Calculated properties

1. SnWS<sub>3</sub>Se (No. 156): LDA volume 19.9 Å^3/atom
2. LaBiAl2O6 (I4mm): r2SCAN+D3(BJ)-ATM volume 10.9 Å^3/atom
3. LaRu<sub>2</sub>GeP (No. 107), (001) in-plane biaxial strain of -1%: r2SCAN+D3(BJ)-ATM volume 17.6 Å^3/atom
4. BaSr3Te4 (Pm-3m): MS2 volume 39.1 Å^3/atom
5. NaAlO2 (P63/mmc): PBEsol volume 11.2 Å^3/atom
6. Cu<sub>4</sub>HgO<sub>5</sub> (No. 87): PBEsol volume 10.3 Å^3/atom
7. KCdSbBr5Cl (P1): PBEsol volume 34.3 Å^3/atom
8. ordered LiSrBr<sub>0.5</sub>Cl<sub>2.5</sub> (No. 1): PBEsol volume 24.7 Å^3/atom